First-principles data

| Crystal | Space group | Case | Theory | Result |
|---|---|---|---|---|
| Sr₂PtGe | R3m | - | DFT-HSE06 | formation energy from the elements -0.76 eV/atom |
| Hf₄TiMo | Amm2 | - | DFT-PBEsol | atomic volume 19.6 Å³/atom |
| TiNb₂AlC₂ | P6₃/mmc | - | HISS | c33 378.7 GPa; c44 169.6 GPa; ν (Hill average) 0.214; aggregate compressional wave velocity VP 8.374 km s⁻¹; aggregate shear-wave velocity VS 5.049 km s⁻¹; Debye temperature from elastic constants 711.3 K |
| MnFeZn4 | Immm | +3.38% shear strain between [100] and [001] | DFT-PBEsol | magnetization M 0.86 μ_B/atom |